Calculated properties

[r2SCAN on HSE06 geometries] Si, nitrogen–tin complex (NSi–SnSi), charge 0, spin 1/2, about C3v symmetry, nucleus: N with 3 Si at 1.86 to 1.87 Å, part of the defect, 2.84 Å from the atom with the most spin (remark: in a test radical the isotropic part was over 25% off the all-electron value): isotropic ¹⁴N hfcc = 84.0 MHz, dipolar hyperfine coupling T of ¹⁴N (A∥ = A_iso + 2T) = 3.68 MHz
[scalar-relativistic r2SCAN] an isolated pair of neutral Li and Co atoms, lowest electronic state found, the interaction energy over the bare nuclei's repulsion (remark: not checked against measurements): ratio of the interatomic potential to the unscreened nuclear Coulomb repulsion at 0.3 Å = 0.182, ratio of the interatomic potential to the unscreened nuclear Coulomb repulsion at 0.35 Å = 0.143, ratio of the interatomic potential to the unscreened nuclear Coulomb repulsion at 0.4 Å = 0.114, ratio of the interatomic potential to the unscreened nuclear Coulomb repulsion at 0.45 Å = 0.0930
[PBEsol (partly with r2SCAN force constants) + T-matrix and Boltzmann transport] Ge, substitutional beryllium dopant (BeGe), 1E20 defects/cc, defect charge -2, free-carrier scattering off (remark: the same calculation in r2SCAN missed its lab check on dopants that give free carriers; from a small supercell, whose images affect the defect strongly; the host's gap nearly or wholly closes in this functional): mean defect-induced phonon scattering rate at 0.5 THz = 0.026 ns⁻¹, mean defect-induced phonon scattering rate at 1 THz = 0.47 ns⁻¹, mean defect-induced phonon scattering rate at 1.5 THz = 3.4 ns⁻¹, mean defect-induced phonon scattering rate at 2 THz = 15 ns⁻¹, mean defect-induced phonon scattering rate at 3 THz = 45 ns⁻¹, mean defect-induced phonon scattering rate at 4 THz = 18 ns⁻¹
[ωB97M-V//ωB97X-D3(BJ)] the gas-phase abstraction Al(CH3)2Cl + H → Al(CH3)2 + HCl: Eckart tunnelling factor κ at 100 °C for the highest TS = 1, Eckart tunnelling factor κ at 200 °C for the highest TS = 1, Eckart tunnelling factor κ at 300 °C for the highest TS = 1, Eckart tunnelling factor κ at 400 °C for the highest TS = 1
[scalar-relativistic ωB97M-V] single gas-phase pair of neutral Os atoms, lowest-lying state found, central collision (b = 0), energy in the centre-of-mass frame (remark: not checked against measurements; lacks spin-orbit coupling, which matters here): internuclear separation at closest approach for E = 1 eV = 1.771 Å, internuclear separation at closest approach for E = 3 eV = 1.706 Å, internuclear separation at closest approach for E = 10 eV = 1.589 Å, internuclear separation at closest approach for E = 30 eV = 1.426 Å, internuclear separation at closest approach for E = 100 eV = 1.209 Å
[optB88-vdW//r2SCAN+rVV10] amorphous TiO2 with 4.1 OH per nm², reaction O-H* + Ru(EtCp)2 → O-Ru(EtCp)* + EtCpH (Ru(EtCp)2 = bis(ethylcyclopentadienyl)ruthenium) at a full inhibitor layer of ethanol (bound by EtOH + OH* → C2H5O* + H2O; 4.1 per nm²), less one molecule per cell,, 1.46 nm² cell (remark: not checked against measurements; one patch of a glass that a learned potential made; the separated products may be too high): overall energy change of reaction from isolated reactants to isolated products = 1.88 eV
[ωB97X-D3(BJ)] gaseous Se(NH2)⁻, singlet, anion of: amidoselenium: Se–N distance = 1.947 Å
[r2SCAN+SOC + Boltzmann transport with a constant mean free path] La3Nb2N6 [I4/mmm], r2SCAN structure (remark: the same calculation in r2SCAN missed its lab check; so anisotropic that a polycrystal's value can lie far from the mean; numerically unsure, as it hardly conducts in one direction): ordinary Hall coefficient R_0 at 295 K in a weak field parallel to a (negative for electron-like carriers) = -21.0 ×10⁻¹⁰ m³/C, ordinary weak-field Hall coefficient at 295 K with the field along the c axis (negative for electron-like carriers) = -10.1 ×10⁻¹⁰ m³/C, ordinary ⟨R_H⟩ (295 K, B → 0, orientation average) = -17.3 ×10⁻¹⁰ m³/C
[rev-vdW-DF2] the reaction Ru(dmbd)* → Ru(CH3C(CH)C(CH2)CH3)* + H* on Ru/Si-terminated CsCl-type RuSi(110), dmbd: 2,3-dimethylbutadiene (remark: this method missed its lab check): activation energy from the adsorbed reactant = 1.06 eV
[HSE06 on r2SCAN+rVV10 geometries] tetragonal (P42/nmc) Hf0.5Zr0.5O2 with Lu on 6.25% of the cation sites and compensating vacancies on 1.56% of the O sites, clamped to the polar phase's (111) plane at -2% biaxial strain, in its own lowest orientation, one quasi-random Hf15Zr15Lu2O63 cell (remark: not checked against measurements; the tetragonal cell is distorted, and is tetragonal only on average): theoretical band gap E_g (counting any defect levels) = 5.78 eV
[HSE06] cubic Y₂O₃, nitrogen interstitial defect (Nᵢ) (remark: a lower state may be missing; the guest may have taken a host atom's site; a further charge may be stable; this method missed its lab check): lowest stable net charge = -3 e
[rev-vdW-DF2] hydroxylated bixbyite In2O3(111), with 3.4 bridging OH per nm², band of the rock of CH3 bonded to Si (the highest in wavenumber of 3 such; 3 modes per cell) at the reacting site after the step O-H* + SiMe3(NMe2) → O-SiMe3* + HNMe2, 1.8 nm² cell (remark: not checked against measurements; the product may have lower forms): surface-normal component of the infrared intensity per cell = 9.5 km/mol